First-principles data

r2SCAN+rVV10 run on in-layer Co interstitial defect in free-standing ML 1T-SnS2 (remark: the same atoms are lower as another defect; a charge between them is left out, and may be lower; such values missed their lab check) finished: ε(2+/0) − Ev = 0.61 eV, Ec − ε(2+/0) = 1.34 eV, (+2/0) charge transition level relative to the vacuum level = -6.50 eV
HSE06 run on beta-silicon nitride [P63/m, No. 176], Pd at an interstitial site (remark: a lower state may be missing; less sure for a partly filled d or f shell; the host's gap may be too narrow; this method missed its lab check) finished: ε(2+/+) − Ev = 0.35 eV, Ec − ε(2+/+) = 5.42 eV, ε(+/0) − Ev = 1.75 eV, Ec − ε(+/0) = 4.02 eV, ε(0/2-) − Ev = 5.10 eV, Ec − ε(0/2-) = 0.67 eV
DD-RSH-CAM run on wurtzite zinc oxide [P63mc, No. 186], Ru at an interstitial site (remark: a lower state may be missing; less sure for a partly filled d or f shell; a charge may not be stable; the host's gap may be too wide; this method missed its lab check) finished: ε(2+/+) − Ev = 3.56 eV, Ec − ε(2+/+) = 0.38 eV, ε(+/0) − Ev = 3.66 eV, Ec − ε(+/0) = 0.28 eV
r2SCAN+rVV10 with HSE06 band edges run on 2H-tungsten diselenide [P63/mmc, No. 194], Co at an interstitial site (remark: a lower state may be missing; less sure for a partly filled d or f shell; a charge may not be stable) finished: ε(+/0) − Ev = 0.79 eV, Ec − ε(+/0) = 0.71 eV, ε(0/-) − Ev = 0.95 eV, Ec − ε(0/-) = 0.55 eV
r2SCAN run on rhodium interstitial in amorphous Si3N4, lowest-energy site per supercell, averaged over supercells (remark: not checked against measurements; a learned potential made the glass; the guest binds to a flaw of the glass in some cells; charge or spin leaves the guest in some cells; inside a band) finished: ε(3+/2+) − Ev = -0.23 eV
r2SCAN+rVV10 with HSE06 band edges run on In4AsP3 [P-43m], Si on P's site, an ordered alloy (remark: not converged with the cell's size; this method missed its lab check) finished: ε(0/-) − Ev = 0.13 eV, Ec − ε(0/-) = 1.02 eV
DD-RSH-CAM run on C-type dysprosia, B on the Dy site, site 8a, first coordination shell 6 × O, average site–O distance 2.28 Å (remark: the host's gap may be too wide; 4f levels left out) finished: ε(+/0) − Ev = 2.22 eV, Ec − ε(+/0) = 4.52 eV, ε(0/-) − Ev = 5.97 eV, Ec − ε(0/-) = 0.77 eV
r2SCAN with HSE06 band edges run on ZrO2 (zirconium dioxide) [P42/nmc, No. 137], C on the O site (remark: an unsure finite-size correction; the host's gap may be too narrow) finished: ε(6+/2-) − Ev = 3.31 eV, Ec − ε(6+/2-) = 2.40 eV
r2SCAN with HSE06 band edges run on tetragonal rutile tin dioxide, As on the O site (remark: a lower state may be missing; an unsure finite-size correction; the host's gap may be too narrow; this method missed its lab check) finished: ε(3+/+) − Ev = 2.40 eV, Ec − ε(3+/+) = 0.45 eV
r2SCAN run on diamond cubic silicon, substitutional C impurity neighboring N at an interstitial site, lowest formation energy configuration for each q finished: ε(0/-) − Ev = 0.68 eV, pressure dependence of the (0/-1) level above EV, d(ET − EV)/dP = 33 meV/GPa, rate of change with pressure of EC − ET for the (0/-1) level = -51 meV/GPa
HSE06 run on α-quartz SiO2 [P3221], As on O's site, net spin 0 μB at charge +3 and 1 μB at charge +2 (remark: it has rearranged away from the named sites; an unsure charge correction; a lower state was found) finished: ε(3+/2+) − Ev = 1.26 eV, Ec − ε(3+/2+) = 6.56 eV
r2SCAN run on 4H-silicon carbide, Re on the Si site, hexagonal Si site, spin moment 1 μB in charge state 0 and 0 μB in charge state -1 (remark: this method missed its lab check) finished: ε(0/-) − Ev = 2.22 eV, Ec − ε(0/-) = 0.39 eV